orthorhombic ordered ScTa0.5Nb0.5O4 in #71 / r²SCAN / directionally averaged hole effective mass (harmonic mean) 2.061 m_0
rhombohedral CdBr2 in #166, two-dimensional crystal, 1 layer thick / LDA / directionally averaged hole effective mass (harmonic mean) 0.736 m_0
CsZnBr3 in C2/m / PBEsol / directionally averaged hole effective mass (harmonic mean) 1.107 m_0 / Hill shear modulus 4.09 GPa / E_VRH 10.72 GPa / Hill-averaged Poisson ratio 0.312 / longitudinal acoustic velocity (polycrystalline average) 1.896 km s⁻¹
rhombohedral Ba2AuP in #166 / r2SCAN+D3(BJ) (remark: doubtful) / directionally averaged hole effective mass (harmonic mean) 1.282 m_0
orthorhombic ordered Cd0.6Hg0.4S in #44 / PBEsol (remark: doubtful: the gap is so narrow that the bands may be inverted) / directionally averaged hole effective mass (harmonic mean) 0.108 m_0
monoclinic Cu2ZnSiS3Se in #8 / r²SCAN / directionally averaged hole effective mass (harmonic mean) 0.585 m_0
tetragonal ordered AlP0.5As0.5 in #122 / WC / directionally averaged hole effective mass (harmonic mean) 0.288 m_0
wolframite-type GaTaO4 in #13 / LDA (remark: doubtful) / directionally averaged hole effective mass (harmonic mean) 2.055 m_0
triclinic PtTeCl2 in #2, two-dimensional crystal, number of layers: 4 / r2SCAN+rVV10 (remark: doubtful) / directionally averaged hole effective mass (harmonic mean) 1.893 m_0
monoclinic ordered PbSi2.5Ge1.5O9 in #6 / PBEsol (remark: doubtful) / directionally averaged hole effective mass (harmonic mean) 2.934 m_0
SrPb2O2Cl2 in C2/m, sheet, 1 layer / r2SCAN+rVV10 (remark: doubtful) / directionally averaged hole effective mass (harmonic mean) 5.804 m_0
trigonal KLiRhF6 in #149 / r2SCAN+D3(BJ) (remark: doubtful) / directionally averaged hole effective mass (harmonic mean) 7.464 m_0
tetragonal ordered Mg0.2Cd0.8S in #119 / PBEsol / directionally averaged hole effective mass (harmonic mean) 0.381 m_0 / Hill shear modulus 17.66 GPa / E_VRH 48.28 GPa / C11 90.55 GPa / C12 38.01 GPa
orthorhombic WSTe in #44, two-dimensional crystal, number of layers: 2 / rVV10 / directionally averaged hole effective mass (harmonic mean) 2.506 m_0
cubic Li3BiO4 in #217 / HSE06 / directionally averaged hole effective mass (harmonic mean) 2.110 m_0
K2PbMoWO8 in R3m / HSE06 / directionally averaged hole effective mass (harmonic mean) 1.069 m_0 / enthalpy of mixing ΔH_mix from the R-3m end members K2PbMo2O8 and K2PbW2O8 -0.010 meV atom⁻¹
orthorhombic TaO2I in #63 / LDA / directionally averaged hole effective mass (harmonic mean) 0.764 m_0
Ag6TeO6 in R-3 / r²SCAN / directionally averaged hole effective mass (harmonic mean) 1.393 m_0
monoclinic SnPb2Cd2S5 in #8 / PBEsol (remark: doubtful: the gap is so narrow that the bands may be inverted) / directionally averaged hole effective mass (harmonic mean) 0.347 m_0
tetragonal Na2TlPO4 in #121 / PBEsol (remark: doubtful) / directionally averaged hole effective mass (harmonic mean) 0.861 m_0
Fr2AgAuCl6 in I4/mmm / PBEsol / directionally averaged hole effective mass (harmonic mean) 0.338 m_0 / Hill shear modulus 9.09 GPa / E_VRH 23.19 GPa / C11 33.80 GPa / C12 16.43 GPa
monoclinic AgGaP2Se4S2 in #5 / LDA / directionally averaged hole effective mass (harmonic mean) 0.950 m_0 / median energy of optical excitations 4.207 eV
monoclinic Sc2Se3 in #11 / r2SCAN+D3(BJ)-ATM / directionally averaged hole effective mass (harmonic mean) 0.499 m_0
orthorhombic Cs2CuAs in #63 / optB88-vdW / directionally averaged hole effective mass (harmonic mean) 1.028 m_0